compound  space group  case  functional  result
MgV1.75Al0.25O4  I41/a  substitutionally disordered alloy  r²SCAN+U  average sphere-integrated spin moment magnitude per V atom 1.50 μ_B
YGe0.5Co0.5  Cmcm  substitutionally disordered alloy  DFT-r2SCAN  average sphere-integrated spin moment magnitude per Y atom 0.06 μ_B; average sphere-integrated spin moment magnitude per Co atom 1.51 μ_B
CaV0.75Sn0.25O3  Pnma  substitutionally disordered alloy  r²SCAN+U  average sphere-integrated spin moment magnitude per V atom 0.77 μ_B
MnPt0.75Rh0.25  P4/mmm  substitutionally disordered alloy  DFT-r2SCAN  average sphere-integrated spin moment magnitude per Mn atom 3.98 μ_B
Mn0.5Co0.5Pt3  Pm-3m  substitutionally disordered alloy  DFT-r2SCAN  average sphere-integrated spin moment magnitude per Co atom 2.32 μ_B; average sphere-integrated spin moment magnitude per Mn atom 4.08 μ_B; average sphere-integrated spin moment magnitude per Pt atom 0.27 μ_B
Ni1.25Mg0.75GeO4  Fd-3m  substitutionally disordered alloy  r²SCAN+U  average sphere-integrated spin moment magnitude per Ni atom 1.70 μ_B
YGe0.5Ga0.5  Cmcm  substitutionally disordered alloy  DFT-r2SCAN  average sphere-integrated spin moment magnitude per Y atom 0.06 μ_B
La0.75Gd1.25O3  Ia-3  substitutionally disordered alloy  DFT-r2SCAN  average sphere-integrated spin moment magnitude per Gd atom 6.86 μ_B
V0.75Cr0.25B2  P6/mmm  substitutionally disordered alloy  DFT-r2SCAN  average sphere-integrated spin moment magnitude per Cr atom 1.93 μ_B; average sphere-integrated spin moment magnitude per V atom 0.13 μ_B
Bi2Fe2Al2O9  Pbam  substitutionally disordered alloy  r²SCAN+U  average sphere-integrated spin moment magnitude per Fe atom 3.84 μ_B; average sphere-integrated spin moment magnitude per O atom 0.07 μ_B
Mo0.5Nb0.5Se2  P63/mmc  substitutionally disordered alloy  r²SCAN+rVV10  average sphere-integrated spin moment magnitude per Mo atom 0.19 μ_B; average sphere-integrated spin moment magnitude per Nb atom 0.18 μ_B
V1.5Fe0.5O3  C2/c  substitutionally disordered alloy  r²SCAN+U  average sphere-integrated spin moment magnitude per V atom 1.44 μ_B; average sphere-integrated spin moment magnitude per Fe atom 3.87 μ_B; average sphere-integrated spin moment magnitude per O atom 0.06 μ_B